{"compound": "surface reaction Al(CH3)2* + TiF4* ⟶ Al(CH3)2F* + TiF3* on the Al-terminated Al3Ti(110) slab", "method": "rev-vdW-DF2", "remark": "the saddle has no imaginary mode on a rigid slab", "Ti-F distance in the transition state (breaking bond) [Å]": 3.24, "Al-F distance in the transition state (forming bond) [Å]": 1.92, "net Bader charge on the adsorbate in the transition state [e]": -2.03, "zero-point correction to the forward barrier [eV]": -0.02}
{"compound": "the reaction TiF4* → TiF3* + F* on Si-terminated C54-TiSi2(111)", "method": "rev-vdW-DF2", "remark": "an earlier saddle may be higher", "Ti-F distance in the transition state (breaking bond) [Å]": 2.65, "magnitude of the transition state's imaginary frequency (rigid slab) [cm-1]": 42, "net Bader charge on the adsorbate in the transition state [e]": -0.80, "zero-point correction to the forward barrier [eV]": -0.02}
{"compound": "bond-breaking step that turns adsorbed Ti(NH2)F4 into adsorbed Ti(NH2)F3 plus fluorine adatom on N/Ti-terminated TiN(100)", "method": "rev-vdW-DF2", "Ti-F distance in the transition state (breaking bond) [Å]": 3.32, "magnitude of the transition state's imaginary frequency (rigid slab) [cm-1]": 115, "net Bader charge on the adsorbate in the transition state [e]": -1.26, "zero-point correction to the forward barrier [eV]": -0.01}
{"compound": "reaction of adsorbed TiF2 with adsorbed H to give adsorbed TiF and adsorbed HF on Al-terminated γ-TiAl(110)", "method": "rev-vdW-DF2", "remark": "the saddle is only one stage's, and another may be higher; DFT didn't follow the whole path", "Ti-F distance in the transition state (breaking bond) [Å]": 2.95, "F-H distance in the transition state (forming bond) [Å]": 0.95, "magnitude of the transition state's imaginary frequency (rigid slab) [cm-1]": 49, "net Bader charge on the adsorbate in the transition state [e]": 0.40, "zero-point correction to the forward barrier [eV]": 0.03}